Simulation summary

Task: estimate the GAM result for a thin (001)-oriented layer of Ga$_2$La$_3$Ge$_4$ (about 8 Å thick (on the ordered crystal's own axes), with Sn for the outermost Ga).
Answer: N(E) within ~0.2 eV of E$_F$ 0.433 states/eV per atom

Q: What does BEEF-vdW give for a thin (11$\bar{2}$0)-oriented layer of Zn$_2$Zr$_3$La$_2$ (about 8 Å thick (on the ordered crystal's own axes), with Lu for the outermost La)?
A: The N(E) within ~0.2 eV of E$_F$ is 1.184 states/eV per atom.

Task: estimate the vdW-DF2 result for the (10$\bar{1}$0) Sn$_2$In$_3$NiY$_3$ surface [No. 189] (13.0 Å film).
Answer: N(E) within ~0.2 eV of E$_F$ 0.540 states/eV per atom

Q: What does r²SCAN give for monoclinic Ca2RhGeSn [C2/m, no. 12]?
A: The N(E) within ~0.2 eV of E$_F$ is 0.394 states/eV per atom.

Q: What does PBEsol give for the (10$\bar{1}$0) Al$_3$Ga$_2$PtSc$_3$ surface [No. 189] (17.3 Å film)?
A: The N(E) within ~0.2 eV of E$_F$ is 0.495 states/eV per atom.

Task: estimate the LDA result for a 2D sheet of Sn$_2$VSe$_6$ [No. 162] (1 layer) (remark: doubtful: the cells may differ in a second way, such as a distortion that only some of them made, so their differences needn't come from the stated change).
Answer: N(E) within ~0.2 eV of E$_F$ 0.511 states/eV per atom

Task: estimate the PBEsol result for the (100) ordered Pt$_2$Ge$_{0.2}$Si$_{0.8}$ surface [No. 12] (10.2 Å film).
Answer: N(E) within ~0.2 eV of E$_F$ 0.351 states/eV per atom

Q: What does r²SCAN+rVV10 give for the (111) surface of WAl [Fd-3m] (10.8 Å film)?
A: The N(E) within ~0.2 eV of E$_F$ is 0.463 states/eV per atom.

Task: estimate the PBEsol result for CoLuH$_3$ [No. 63].
Answer: N(E) within ~0.2 eV of E$_F$ 0.224 states/eV per atom, polycrystalline shear modulus in the Voigt-Reuss-Hill approximation 72.36 GPa, Hill-averaged Young's modulus 182.2 GPa, ν$_{VRH}$ 0.259, polycrystalline P-wave velocity 4.834 km/s and v$_t$ (polycrystal) 2.756 km/s

Task: estimate the optB88-vdW result for Al$_4$RhIr [No. 12].
Answer: N(E) within ~0.2 eV of E$_F$ 0.210 states/eV per atom

Q: What does HSE12s give for a thin (010)-oriented layer of AlRu$_2$Ce$_2$ (about 10 Å thick, with Lu for the outermost Ce) (remark: doubtful: the cells may differ in a second way, such as a distortion that only some of them made, so their differences needn't come from the stated change)?
A: The N(E) within ~0.2 eV of E$_F$ is 0.544 states/eV per atom.

Q: What does HSE06 give for the (110) ZnLaSi surface [No. 109] (7.5 Å film)?
A: The N(E) within ~0.2 eV of E$_F$ is 0.427 states/eV per atom.

Q: What does BEEF-vdW give for a sheet of Mo2ReSSe5 [Cm] (1 layer) (remark: doubtful: the average over energy may be far from the value at the Fermi level itself, and can even change the other way)?
A: The N(E) within ~0.2 eV of E$_F$ is 0.621 states/eV per atom.

Task: estimate the LDA result for the (100) Ga$_3$MgCa surface [No. 119] (8.5 Å film) (remark: doubtful).
Answer: N(E) within ~0.2 eV of E$_F$ 0.423 states/eV per atom

Task: estimate the PBEsol result for the (001) Mo$_2$Ta$_6$Hf surface [No. 12] (9.4 Å film).
Answer: N(E) within ~0.2 eV of E$_F$ 0.931 states/eV per atom

Task: estimate the r²SCAN+SOC result for the (11$\bar{2}$0) BiInTi$_4$N$_2$ surface [No. 187] (6.4 Å film).
Answer: N(E) within ~0.2 eV of E$_F$ 0.629 states/eV per atom